Calculated properties

r²SCAN+U run on K2AgCoF6 (P-1) finished: largest site-resolved magnetic moment = 3.09 μ_B, net magnetization = 0.00 T, ferromagnetic stabilization energy relative to the lowest competing magnetic order = -13 meV per magnetic atom
r²SCAN+U+rVV10 run on Mn4PBr5 (C2/m) finished: net magnetic moment μ = 0.00 μB per atom
r²SCAN+rVV10 run on K2ZnBr4 (P21) finished: modulus of elasticity in shear = 6 GPa, Young's modulus = 16 GPa
r²SCAN with spin-orbit coupling run on YNbPd2Sn2 (I-42d) finished: r2SCAN spin splitting at the valence band maximum = 15 meV, r2SCAN spin splitting at the conduction band minimum = 5 meV, r²SCAN conduction-band-edge Rashba constant = 0.20 eV Å, r²SCAN single-axis weight of the spin polarisation at the bottom of the conduction band = 50 %, overall weight of one spin axis in the CB-edge spin texture with the r2SCAN meta-GGA = 50 %